DFT results

RPBE//r²SCAN+rVV10 predicts that a rearranged form of amorphous SiO2 with free OH, after adsorbing 4.1 HCl per nm² (1.45 nm² cell) (remark: a rebuilt layer, which a real surface needn't reach; one patch of a glass that a learned potential made) has a vacuum level shift relative to the unmodified surface, referenced to the electrostatic potential deep in the slab of 0.59 eV.
ωB97M-V//ωB97X-D3(BJ) gives Cr(OAc)₃⁺(g) → Cr(OAc)₂(g) + OAc⁺(g, rearranged) (remark: not checked against measurements) an energy of dissociation at 0 K of 2.24 eV.
RPBE predicts that an ordered alloy with Mo substituting for 1 of 16 Cu atoms in Cu in Fm3̄m (neutral Cu15Mo cell of symmetry Im-3m, in tension along [110], other stresses relaxed) has a true tensile stress σ at ε = 1% of 1.03 GPa, a true tensile stress σ at ε = 2.5% of 2.36 GPa, a true tensile stress σ at ε = 5% of 3.69 GPa, a true tensile stress σ at ε = 6.2% of 3.94 GPa, a true tensile stress σ at ε = 6.8% of 3.98 GPa and a true tensile stress σ at ε = 7.5% of 3.93 GPa.
rev-vdW-DF2 gives an ordered monolayer of the alcohol C12H26O (R-OH → RO* + ½ H2, R = dodecyl) on unmodified gold (111) (remark: not checked against measurements; without the herringbone reconstruction; a small difference, which magnifies errors) a reaction energy per additional molecule as coverage goes from 3.92 to 4.58 nm⁻² (negative if favourable) of -0.4 eV and a reaction energy per additional molecule as coverage goes from 4.58 to 5.49 nm⁻² (negative if favourable) of 0.0 eV.
HISS gives a Si dangling bond (backed by three Si) with added SH near the interface of nitrided SiO2 on Si(001) (1.4 Å into the Si from interface 1) (remark: one site in one model; the site was built around H, so may be tight; a lower structure may be missing; its depth differs with its charge; not checked against measurements) a passivation reaction energy (negative if exothermic) exchanging atoms with orthorhombic S8 and H2 molecules (Fermi level at mid-gap of Si) of -1.71 eV and an energy change on passivation by H₂S, giving off 1/2 H₂, with the Fermi level at the centre of the silicon band gap (negative if energy is released) of -1.21 eV.
r²SCAN on HSE06 geometries gives substitutional gold on the silicon site in zinc-blende Si₀.₅Ge₀.₅ in F4̄3m (an ordered alloy, charge +1, spin 1, about C1 symmetry, nucleus: Au with 4 Ge at 2.49 to 2.53 Å, part of the defect and with the most spin) (remark: the ground state is unsure) a spin-up minus spin-down electron count in the atom's Voronoi cell of 0.305 electrons.
r²SCAN+rVV10 gives the etch step (*O)2(*SiCl)SiCl + Cl(g) → (*O)2SiCl2 + *SiCl• (Cl• breaking the Si-Si dimer bond; O inserted in two of its back bonds) on Si(100)-(2×1), with one Cl on each dimer atom (1.18 nm² cell) a silicon-chlorine distance in the transition-state geometry, for the bond that forms of 2.60 Å, a Si···Si separation in the transition state, a bond that is broken of 2.44 Å and a lower bound on the imaginary frequency of the transition state of 243 cm-1.
HSE predicts that substitutional yttrium on the aluminum site complexed with substitutional scandium on the aluminum site in AlN (charge -1, spin 1/2, about C1 symmetry, nucleus: Sc with 4 N at 2.04 to 2.11 Å, part of the defect and with the most spin) (remark: transition-metal guests' couplings missed their lab check; the orbital term is left out, and may be large) has an a_iso(⁴⁵Sc) of 58.7 MHz and an anisotropic hyperfine constant b of ⁴⁵Sc (A∥ = a + 2b) of 33.7 MHz.
HSE06 ΔSCF on r²SCAN geometries predicts that an In atom (with a share of the trapped electrons; neighbours O at 2.12, 2.18, 2.25 and 2.54 Å; nearest metal Zn at 3.33 Å; 2.82 Å from the defect) at interstitial H (charge -1; as a hydroxyl; nearest metals Ga at 2.3 Å, In at 2.7 Å, In at 2.8 Å, In at 3.1 Å and Ga at 3.2 Å) in amorphous indium gallium zinc oxide with an atomic ratio of In:Ga:Zn = 2:3:1 (remark: not checked against measurements; a learned potential made the glass; it may ionize in a larger cell; metals trap two of the electrons, and in HSE06 such forms are almost never as stable as charge +1; without the cell's charged background, about 0.2 eV higher per unit of positive charge) has an In 3d core-level shift (CLS) from the mean In binding energy in the pristine film of -1.60 eV.
LAK on r²SCAN geometries predicts that BAs (F-43m) with S replacing 1.56% of the As atoms (5.7×10²⁰ cm⁻³) (periodic array of neutral dopants, at the undoped r2SCAN lattice, no spin-orbit coupling) (remark: not checked against measurements) has a ΔE_C on doping, lowest sublevel of the split edge of -0.080 eV, a spectral weight of the lowest level of the split conduction band edge of 85 %, a change in energy on doping of the second-lowest level arising from the conduction band edge splitting of -0.032 eV and a spectral weight of the second-lowest level of the split conduction band edge of 10 %.
RPBE ΔSCF on r²SCAN+rVV10 geometries gives a surface Ir atom (bonded to 9 Ir, and to O of the adsorbate; 1.2 Å below the adsorbate-free surface's top heavy atom) beside intact adsorbed EtCOOH on Ir(111)-(2×2)-O (θ = 1/4, fcc sites) (coverage 0.98 per nm²) (remark: its lab check passed, but had no case like this; at best metastable, as a reacted form is lower) an Ir 4f7/2 core-level binding energy (CLBE, Fermi-level reference, aligned to one measured peak) of 60.54 eV and an Ir 4f7/2 chemical shift referenced to the substrate's own Ir 4f7/2 line of -0.27 eV.
HSE gives interstitial O near the interface of amorphous Hf0.5Zr0.5O2 on amorphous SiO2 (4.0 Å into the amorphous Hf0.5Zr0.5O2 from interface 1, bonded to 3 Hf + 1 O at charge +2, bonded to 1 Hf + 1 Si at charge -2) (remark: one site in one model; a metastable level; includes a wider rearrangement of the stack; the defect moves or rebonds away from this site; not converged with the cell's size; its depth differs with its charge; this method missed its lab check; includes rebonding) a mass-weighted distortion ΔQ (0/-1) of 30.9 amu^½ Å.